Relaxed structures from a DFT study of interstitial Cu at the As core of the 30° Shockley partial in AlAs (F-43m)

They can include metastable forms and reference structures, such as a clean host or a free molecule. Learned potentials proposed many of the starting structures, and made any amorphous part.

The defect in the dipole's cell (Al288As288Cu, net moment 1 μB), relaxed in r2SCAN:
577
Lattice="21.4726 -19.6914 0.9582 20.3661 19.6914 -0.876 0 0 16.0645" pbc="T T T"
As 12.514 9.42 -0.376
Al 14.852 10.232 -0.254
Al 28.771 10.244 -0.313
As 17.217 6.142 -0.205
As 24.188 6.133 -0.176
Al 26.501 6.949 -0.231
Al 19.544 6.953 -0.172
As 19.515 9.41 -0.186
As 26.467 9.406 -0.234
Al 21.837 10.225 -0.181
As 14.877 12.694 -0.227
Al 17.21 13.51 -0.152
Al 24.153 13.502 -0.176
Al 17.284 3.686 -0.135
Al 24.26 3.676 -0.12
As 21.838 12.684 -0.145
As 17.274 15.969 -0.063
As 24.183 15.962 -0.099
Al 15.208 0.406 0.029
Al 22.071 0.4 0.026
Al 19.606 16.805 -0.04
As 12.947 -0.445 0.054
Al 26.908 -2.86 0.222
Al 12.983 -2.909 0.265
As 29.341 -6.947 0.38
As 31.691 -3.596 0.369
Al 10.733 -6.258 0.467
Al 31.67 -6.079 0.472
As 10.729 -3.837 0.477
As 8.401 -7.005 0.596
Al 6.121 -2.898 0.712
Al 34.046 -2.818 0.827
As 6.186 -0.424 0.842
Al 3.932 0.432 0.947
As 41.271 -0.423 1.067
Al 38.973 0.41 1.131
As 34.209 -0.375 1.226
As 4.223 2.882 1.2
Al 6.571 3.688 1.232
As 6.647 6.148 1.368
Al 34.544 3.749 1.476
As 34.585 6.198 1.511
Al 8.987 6.951 1.53
As 32.237 3.021 1.634
Al 11.347 10.272 1.606
As 11.431 2.831 1.661
As 13.7 6.124 1.712
Al 29.955 7.01 1.657
As 29.938 9.456 1.676
As 9.532 -0.661 1.81
Al 13.802 3.664 1.819
Al 27.725 3.683 1.827
As 20.709 6.133 1.843
As 27.664 6.144 1.77
Al 23.027 6.947 1.832
Al 16.038 6.95 1.79
As 16.02 9.411 1.767
As 22.993 9.404 1.823
Al 18.351 10.227 1.82
Al 25.308 10.217 1.783
As 25.296 12.673 1.817
As 30.079 -0.429 1.918
As 18.46 2.86 1.891
As 25.422 2.859 1.893
Al 20.779 3.676 1.902
As 18.365 12.688 1.857
Al 20.689 13.509 1.873
Al 23.062 16.804 1.935
As 23.258 -0.422 2.035
Al 11.776 0.3 2.047
Al 18.607 0.406 2.045
Al 25.563 0.403 2.002
As 20.741 15.97 1.96
As 16.302 -0.417 2.084
As 18.758 -16.818 2.209
Al 21.072 -15.987 2.171
As 21.142 -13.526 2.246
Al 21.139 -6.149 2.247
As 21.081 -3.692 2.176
Al 16.431 -2.875 2.2
Al 23.398 -2.876 2.18
Al 16.526 -12.69 2.306
Al 23.463 -12.705 2.253
As 16.532 -10.235 2.329
As 23.491 -10.245 2.281
Al 18.844 -9.421 2.283
Al 25.817 -9.431 2.325
As 18.823 -6.964 2.263
As 25.812 -6.971 2.295
Al 14.177 -6.161 2.342
As 14.13 -3.701 2.287
As 28.098 -3.688 2.27
Al 30.42 -2.83 2.305
Al 32.211 0.669 2.302
Al 28.139 -6.145 2.365
As 30.493 -10.267 2.463
Al 11.893 -9.445 2.459
As 11.876 -6.995 2.485
As 32.839 -6.943 2.512
Al 9.551 -3.01 2.483
Al 7.238 -6.208 2.619
Al 35.184 -6.156 2.728
As 7.241 -3.758 2.69
Cu 9.607 1.515 2.67
As 35.239 -3.696 2.816
Al 7.428 0.327 2.836
Al 37.593 -2.885 2.911
As 2.845 -0.421 2.968
Al 0.551 0.418 3.029
As 37.815 -0.431 3.116
Al 35.514 0.373 3.215
As 7.738 2.875 3.283
As 35.664 2.854 3.444
Al 33.432 6.997 3.537
As 10.178 6.149 3.59
As 12.517 9.43 3.641
Al 10.228 3.709 3.671
Al 31.144 3.825 3.675
As 31.102 6.258 3.661
Al 12.529 6.96 3.698
Al 28.78 10.243 3.701
As 28.888 2.859 3.824
As 17.214 6.134 3.813
As 24.193 6.135 3.838
Al 19.542 6.95 3.844
Al 26.504 6.957 3.782
As 19.515 9.408 3.83
As 26.472 9.414 3.781
Al 14.853 10.242 3.764
Al 21.837 10.225 3.835
As 14.87 12.705 3.791
Al 24.16 13.504 3.842
As 14.962 2.845 3.856
As 21.95 2.857 3.918
Al 17.291 3.677 3.886
Al 24.259 3.677 3.893
As 21.843 12.686 3.871
Al 17.204 13.513 3.867
As 24.202 15.968 3.922
As 19.796 -0.42 4.046
As 26.69 -0.421 4.043
Al 22.095 0.402 4.03
Al 28.994 0.382 3.963
As 17.258 15.973 3.962
Al 19.589 16.805 3.979
Al 15.112 0.392 4.078
As 22.222 -16.811 4.173
Al 17.598 -15.995 4.23
Al 24.551 -15.98 4.18
As 17.607 -3.697 4.204
As 24.576 -3.697 4.21
Al 19.914 -2.875 4.174
Al 26.898 -2.867 4.245
As 12.79 -0.443 4.182
As 17.668 -13.53 4.298
As 24.624 -13.521 4.265
Al 19.981 -12.706 4.261
Al 26.955 -12.709 4.329
As 20.001 -10.245 4.288
As 26.995 -10.244 4.347
Al 15.374 -9.428 4.347
Al 22.321 -9.426 4.285
As 15.354 -6.974 4.333
As 22.307 -6.968 4.263
Al 17.662 -6.153 4.272
Al 24.631 -6.154 4.288
Al 12.972 -2.897 4.302
As 13.068 -10.252 4.435
As 29.344 -6.944 4.397
As 31.705 -3.587 4.381
Al 29.328 -9.419 4.45
Al 10.7 -6.17 4.496
Al 31.674 -6.075 4.487
As 10.669 -3.691 4.534
As 8.397 -6.997 4.612
Al 6.155 -2.913 4.742
Al 34.083 -2.849 4.829
As 6.357 -0.444 4.894
Al 32.28 0.668 4.89
Al 4.045 0.416 4.968
As 41.213 -0.422 5.093
Al 38.916 0.413 5.164
As 4.256 2.876 5.222
As 34.418 -0.443 5.259
Al 6.599 3.687 5.348
As 6.659 6.148 5.386
Al 34.567 3.753 5.475
As 34.594 6.2 5.526
Al 8.994 6.957 5.582
Al 11.347 10.275 5.626
As 11.414 2.803 5.722
As 32.279 2.999 5.654
As 13.7 6.127 5.732
Al 29.95 7.014 5.687
As 29.937 9.457 5.697
Al 13.76 3.663 5.827
Al 27.716 3.686 5.816
As 27.659 6.146 5.783
Al 16.038 6.95 5.808
Al 23.03 6.947 5.847
As 16.02 9.411 5.781
As 22.993 9.403 5.839
Al 18.351 10.226 5.836
Al 25.308 10.213 5.8
As 25.295 12.668 5.838
As 18.473 2.861 5.908
As 25.414 2.859 5.905
Al 20.789 3.678 5.919
As 20.712 6.134 5.858
As 18.365 12.686 5.87
Al 20.688 13.508 5.887
Al 23.055 16.806 5.945
As 30.276 -0.363 5.961
Al 18.639 0.407 6.036
Al 25.531 0.402 6.032
As 20.738 15.969 5.969
As 16.348 -0.427 6.055
As 23.235 -0.425 6.061
As 18.743 -16.816 6.226
Al 21.06 -15.984 6.188
As 21.079 -3.694 6.196
Al 16.45 -2.884 6.207
Al 23.394 -2.878 6.199
Al 11.651 0.378 6.236
As 21.137 -13.524 6.263
Al 16.532 -12.688 6.321
Al 23.458 -12.698 6.273
As 16.534 -10.234 6.348
As 23.491 -10.238 6.297
Al 18.846 -9.421 6.301
Al 25.819 -9.423 6.343
As 18.823 -6.965 6.283
As 25.82 -6.96 6.311
Al 14.192 -6.181 6.347
Al 21.139 -6.15 6.265
As 14.155 -3.725 6.283
As 28.122 -3.666 6.282
Al 30.451 -2.793 6.318
Al 11.898 -9.467 6.449
As 11.892 -7.024 6.448
Al 28.149 -6.129 6.38
As 30.494 -10.263 6.485
As 32.836 -6.94 6.53
Al 7.238 -6.223 6.645
Al 9.539 -3.02 6.639
As 7.232 -3.776 6.734
Al 35.18 -6.154 6.755
As 35.225 -3.694 6.857
Al 37.576 -2.877 6.938
As 2.842 -0.417 6.941
Al 0.551 0.421 7.012
Al 7.361 0.431 6.991
As 9.539 -0.609 7.248
As 37.762 -0.419 7.172
Al 35.462 0.435 7.303
As 7.792 2.85 7.333
As 35.661 2.894 7.473
As 10.175 6.095 7.611
Al 33.429 6.994 7.553
Al 10.176 3.617 7.653
Al 31.121 3.758 7.666
As 31.112 6.208 7.668
Al 12.511 6.951 7.714
As 12.513 9.424 7.657
Al 28.772 10.233 7.72
As 28.853 2.883 7.83
As 17.222 6.144 7.828
Al 26.501 6.946 7.801
As 19.516 9.411 7.847
As 26.467 9.402 7.798
Al 14.852 10.234 7.78
As 14.875 12.695 7.805
Al 29.028 0.434 7.913
As 14.979 2.859 7.853
As 21.952 2.856 7.939
Al 17.298 3.689 7.897
Al 24.262 3.676 7.913
As 24.189 6.132 7.856
Al 19.547 6.954 7.86
Al 21.837 10.224 7.851
As 21.835 12.683 7.888
Al 17.208 13.511 7.88
Al 24.15 13.498 7.858
As 24.169 15.958 7.937
As 26.727 -0.411 8.031
As 17.269 15.969 7.97
Al 19.599 16.805 7.994
As 12.996 -0.462 8.121
As 19.777 -0.418 8.073
Al 15.244 0.412 8.059
Al 22.081 0.4 8.057
As 22.22 -16.81 8.182
Al 24.55 -15.98 8.193
As 17.602 -3.696 8.226
As 24.584 -3.691 8.224
Al 19.91 -2.874 8.193
Al 17.604 -15.987 8.254
As 17.669 -13.524 8.318
As 24.625 -13.52 8.276
Al 19.982 -12.703 8.28
Al 26.958 -12.711 8.349
As 20.004 -10.242 8.306
Al 22.323 -9.423 8.303
As 22.311 -6.965 8.28
Al 17.658 -6.154 8.292
Al 24.635 -6.149 8.304
Al 13.02 -2.928 8.301
Al 26.908 -2.86 8.254
As 26.994 -10.245 8.362
Al 15.368 -9.432 8.366
As 15.348 -6.976 8.355
As 29.34 -6.944 8.415
As 31.691 -3.595 8.402
As 13.056 -10.246 8.454
Al 29.326 -9.417 8.47
Al 10.749 -6.315 8.495
Al 31.67 -6.077 8.506
As 10.784 -3.902 8.502
As 8.405 -7.016 8.629
Al 6.103 -2.904 8.754
Al 34.045 -2.817 8.859
As 6.145 -0.431 8.909
Al 3.904 0.443 8.999
As 41.257 -0.423 9.1
Al 38.963 0.412 9.163
As 4.233 2.888 9.243
As 34.209 -0.374 9.258
Al 6.594 3.686 9.326
As 6.653 6.148 9.409
Al 34.543 3.748 9.51
As 34.585 6.197 9.547
Al 8.997 6.945 9.587
Al 11.346 10.272 9.642
As 11.45 2.821 9.698
As 32.236 3.021 9.667
As 13.711 6.143 9.742
Al 29.955 7.005 9.69
As 29.94 9.45 9.709
As 9.602 -0.618 9.795
Al 13.773 3.683 9.822
As 27.663 6.142 9.803
Al 16.044 6.959 9.823
As 16.024 9.417 9.799
Al 25.311 10.219 9.815
As 25.302 12.675 9.848
As 18.468 2.863 9.925
As 25.421 2.859 9.926
Al 20.785 3.679 9.935
Al 27.725 3.681 9.86
As 20.712 6.135 9.875
Al 23.03 6.949 9.865
As 22.996 9.406 9.855
Al 18.353 10.231 9.853
As 18.364 12.69 9.889
Al 20.687 13.509 9.906
As 30.079 -0.429 9.951
Al 25.564 0.403 10.036
As 20.734 15.969 9.992
Al 23.052 16.803 9.97
As 16.331 -0.418 10.11
As 23.259 -0.421 10.07
Al 11.798 0.399 10.052
Al 18.627 0.409 10.075
As 18.753 -16.816 10.241
Al 21.066 -15.984 10.204
As 21.083 -3.692 10.211
Al 16.449 -2.877 10.232
Al 23.399 -2.875 10.214
As 21.139 -13.524 10.279
Al 16.526 -12.691 10.34
Al 23.461 -12.703 10.289
As 23.489 -10.243 10.314
Al 18.844 -9.422 10.317
As 18.825 -6.965 10.299
As 25.811 -6.968 10.328
Al 21.14 -6.148 10.281
As 14.154 -3.716 10.322
As 28.097 -3.686 10.303
Al 30.42 -2.829 10.339
Al 32.211 0.669 10.335
As 16.532 -10.236 10.365
Al 25.815 -9.428 10.359
Al 14.189 -6.175 10.373
Al 28.138 -6.142 10.399
Al 9.573 -3.025 10.429
As 30.494 -10.27 10.499
Al 11.901 -9.469 10.49
As 11.895 -7.027 10.513
As 32.839 -6.942 10.545
Al 7.245 -6.205 10.65
As 7.258 -3.754 10.709
Al 35.183 -6.156 10.761
As 35.237 -3.696 10.849
Al 7.5 0.401 10.798
Al 37.59 -2.885 10.945
As 2.815 -0.423 11.002
Al 0.53 0.422 11.063
As 37.811 -0.431 11.15
Al 35.511 0.373 11.25
As 7.825 2.819 11.308
As 35.662 2.855 11.478
Al 10.194 3.603 11.635
As 10.182 6.085 11.617
Al 33.432 6.998 11.575
Al 31.144 3.825 11.709
As 31.103 6.258 11.696
Al 12.513 6.948 11.725
As 12.514 9.423 11.672
Al 28.78 10.244 11.732
As 17.218 6.139 11.844
Al 26.504 6.957 11.814
As 26.472 9.414 11.813
Al 14.85 10.239 11.796
As 14.869 12.702 11.823
As 14.959 2.862 11.866
As 28.889 2.86 11.857
Al 17.286 3.681 11.914
Al 24.258 3.678 11.927
As 24.193 6.136 11.871
Al 19.544 6.952 11.876
As 19.518 9.411 11.862
Al 21.84 10.228 11.867
As 21.846 12.688 11.902
Al 17.203 13.513 11.9
Al 24.164 13.509 11.872
As 24.212 15.972 11.945
Al 28.993 0.382 11.996
As 21.95 2.858 11.954
As 17.256 15.972 11.995
Al 19.587 16.804 12.014
As 12.818 -0.436 12.145
As 19.797 -0.418 12.085
As 26.69 -0.42 12.078
Al 15.126 0.41 12.081
Al 22.096 0.403 12.066
As 22.216 -16.809 12.204
Al 24.546 -15.979 12.214
As 17.608 -3.696 12.244
As 24.576 -3.696 12.244
Al 19.915 -2.874 12.21
Al 17.595 -15.994 12.264
As 17.666 -13.529 12.333
As 24.624 -13.519 12.298
Al 19.98 -12.705 12.295
As 20 -10.244 12.323
Al 22.319 -9.425 12.319
As 22.307 -6.966 12.298
Al 17.662 -6.152 12.308
Al 24.63 -6.152 12.322
Al 12.97 -2.895 12.311
Al 26.897 -2.866 12.278
Al 26.957 -12.707 12.365
As 26.995 -10.242 12.379
Al 15.374 -9.428 12.384
As 15.354 -6.974 12.373
As 29.344 -6.944 12.429
As 31.705 -3.588 12.414
As 13.068 -10.251 12.478
Al 29.328 -9.418 12.483
Al 10.708 -6.183 12.503
Al 31.674 -6.075 12.52
As 10.677 -3.714 12.497
As 8.4 -6.997 12.641
Al 6.165 -2.893 12.758
As 6.373 -0.425 12.849
Al 34.083 -2.85 12.863
Al 32.281 0.668 12.924
Al 4.056 0.416 12.969
As 41.206 -0.423 13.13
Al 38.912 0.413 13.2
As 4.258 2.873 13.246
As 34.418 -0.443 13.294
Al 6.612 3.669 13.306
As 6.661 6.137 13.411
Al 34.567 3.754 13.51
As 34.593 6.202 13.564
Al 9 6.942 13.587
As 11.421 2.818 13.716
As 32.279 2.999 13.688
Al 29.95 7.019 13.72
As 29.936 9.463 13.731
Al 11.346 10.27 13.656
Al 13.753 3.674 13.839
Al 27.716 3.687 13.849
As 13.704 6.135 13.758
As 27.659 6.148 13.816
Al 16.039 6.954 13.837
As 16.023 9.414 13.812
Al 25.309 10.216 13.832
As 18.463 2.862 13.94
As 25.414 2.86 13.939
As 20.711 6.134 13.891
Al 23.029 6.947 13.879
As 22.994 9.404 13.871
Al 18.353 10.228 13.867
As 18.368 12.688 13.901
As 25.297 12.67 13.867
Al 20.692 13.51 13.918
As 30.276 -0.362 13.994
Al 20.782 3.677 13.952
As 20.746 15.97 13.999
Al 23.066 16.807 13.971
As 16.327 -0.419 14.084
As 23.234 -0.424 14.097
Al 11.668 0.397 14.15
Al 18.624 0.408 14.069
Al 25.53 0.403 14.066
Al 21.056 -15.984 14.219
As 21.077 -3.693 14.232
Al 16.434 -2.876 14.238
Al 23.393 -2.877 14.233
As 18.74 -16.816 14.258
As 21.136 -13.523 14.295
Al 23.457 -12.697 14.303
As 23.491 -10.238 14.329
Al 18.845 -9.42 14.336
As 18.822 -6.963 14.32
As 25.82 -6.959 14.343
Al 21.137 -6.149 14.3
As 14.135 -3.71 14.314
As 28.123 -3.665 14.315
Al 16.532 -12.686 14.356
As 16.533 -10.231 14.385
Al 25.818 -9.421 14.374
Al 14.182 -6.167 14.379
Al 28.149 -6.128 14.412
Al 30.451 -2.792 14.351
As 30.496 -10.273 14.511
Al 11.893 -9.448 14.487
As 11.879 -7 14.486
As 32.837 -6.944 14.562
Al 9.549 -3.006 14.583
Al 7.238 -6.211 14.672
As 7.241 -3.766 14.748
Al 35.179 -6.156 14.787
As 9.581 -0.604 14.832
As 35.225 -3.695 14.89
Al 37.577 -2.878 14.972
As 2.859 -0.417 14.955
Al 0.564 0.419 15.039
Al 7.418 0.414 14.953
As 37.763 -0.42 15.208
Al 35.464 0.434 15.337
As 7.788 2.844 15.332
As 35.663 2.892 15.506
Al 10.159 3.619 15.635
As 10.175 6.095 15.632
Al 33.426 7.004 15.587
Al 31.121 3.761 15.699
As 31.112 6.212 15.701
Al 12.511 6.945 15.739
Al 29.028 0.435 15.945
As 14.958 2.857 15.882
As 28.854 2.885 15.863
As 21.948 2.856 15.971
As 19.763 -0.417 16.107
As 26.727 -0.411 16.064
As 22.22 -16.811 16.209
Al 24.548 -15.982 16.211
Al 19.901 -2.872 16.226
Al 17.605 -15.988 16.288
As 24.625 -13.523 16.304
Al 19.983 -12.703 16.313
As 20.005 -10.243 16.338
Al 22.323 -9.424 16.335
As 22.312 -6.965 16.312
Al 17.65 -6.148 16.324
Al 24.635 -6.149 16.336
As 17.59 -3.69 16.258
As 24.585 -3.691 16.257
As 17.67 -13.525 16.351
Al 26.959 -12.713 16.366
As 26.995 -10.247 16.39
Al 15.364 -9.423 16.399
As 15.338 -6.965 16.389
As 13.051 -10.233 16.49
Al 29.327 -9.421 16.493
